- gaseous Zn(OtBu), name: (tert-butoxo)zinc: binary-encounter-Bethe (BEB) theory on Hartree-Fock orbitals with an ωB97M-V threshold (remark: not checked against measurements) total electron-impact ionization cross section at 70 eV 14.9 Å², total electron-impact ionization cross section at 100 eV 14.7 Å², total electron-impact ionization cross section at 200 eV 12.1 Å², total electron-impact ionization cross section at 500 eV 7.47 Å², total electron-impact ionization cross section at 1000 eV 4.66 Å²
- gaseous SeH(vinyl), name: hydrido(vinyl)selenium: binary-encounter-Bethe (BEB) theory on Hartree-Fock orbitals with an ωB97M-V threshold (remark: not checked against measurements) total electron-impact ionization cross section at 70 eV 9.31 Å², total electron-impact ionization cross section at 100 eV 8.81 Å², total electron-impact ionization cross section at 200 eV 6.71 Å², total electron-impact ionization cross section at 500 eV 3.81 Å², total electron-impact ionization cross section at 1000 eV 2.28 Å²
- gaseous SnMe3(NHMe), name: trimethyl(methylamido)tin: binary-encounter-Bethe (BEB) theory on Hartree-Fock orbitals with an ωB97M-V threshold (remark: not checked against measurements) total electron-impact ionization cross section at 70 eV 18.2 Å², total electron-impact ionization cross section at 100 eV 17.5 Å², total electron-impact ionization cross section at 200 eV 13.6 Å², total electron-impact ionization cross section at 500 eV 7.86 Å², total electron-impact ionization cross section at 1000 eV 4.73 Å²
- gaseous RhCl2Br, name: bromodichlororhodium: binary-encounter-Bethe (BEB) theory on Hartree-Fock orbitals with an ωB97M-V threshold (remark: not checked against measurements; Hartree-Fock's electronic state may differ from DFT's; a ground state's spin is unsure) total electron-impact ionization cross section at 70 eV 14.6 Å², total electron-impact ionization cross section at 100 eV 14.1 Å², total electron-impact ionization cross section at 200 eV 11.1 Å², total electron-impact ionization cross section at 500 eV 6.53 Å², total electron-impact ionization cross section at 1000 eV 3.96 Å²
- gaseous SiF(SH), name: fluoro(sulfanyl)silicon: binary-encounter-Bethe (BEB) theory on Hartree-Fock orbitals with an ωB97M-V threshold (remark: not checked against measurements) total electron-impact ionization cross section at 70 eV 7.72 Å², total electron-impact ionization cross section at 100 eV 7.40 Å², total electron-impact ionization cross section at 200 eV 5.77 Å², total electron-impact ionization cross section at 500 eV 3.37 Å², total electron-impact ionization cross section at 1000 eV 2.04 Å²
- gaseous NI3, name: nitrogen triiodide: binary-encounter-Bethe (BEB) theory on Hartree-Fock orbitals with an ωB97M-V threshold (remark: not checked against measurements) total electron-impact ionization cross section at 70 eV 16.8 Å², total electron-impact ionization cross section at 100 eV 15.5 Å², total electron-impact ionization cross section at 200 eV 11.4 Å², total electron-impact ionization cross section at 500 eV 6.30 Å², total electron-impact ionization cross section at 1000 eV 3.73 Å²
- gaseous GaMe2(SiH3), name: dimethyl(silyl)gallium: binary-encounter-Bethe (BEB) theory on Hartree-Fock orbitals with an ωB97M-V threshold (remark: not checked against measurements) total electron-impact ionization cross section at 70 eV 13.6 Å², total electron-impact ionization cross section at 100 eV 12.9 Å², total electron-impact ionization cross section at 200 eV 10.1 Å², total electron-impact ionization cross section at 500 eV 5.94 Å², total electron-impact ionization cross section at 1000 eV 3.65 Å²
- gaseous Sb(SH)3, name: tris(sulfanyl)antimony: binary-encounter-Bethe (BEB) theory on Hartree-Fock orbitals with an ωB97M-V threshold (remark: not checked against measurements) total electron-impact ionization cross section at 70 eV 16.1 Å², total electron-impact ionization cross section at 100 eV 14.9 Å², total electron-impact ionization cross section at 200 eV 11.0 Å², total electron-impact ionization cross section at 500 eV 6.07 Å², total electron-impact ionization cross section at 1000 eV 3.59 Å²